{"compound": "EuHfO3", "space_group": "Pnma", "method": "DFT-r2SCAN", "ρ_calc [g/cm3]": 9.30, "energy above the convex hull of competing phases [meV atom⁻¹]": -51, "cohesive energy (E_coh) [eV atom⁻¹]": 7.03}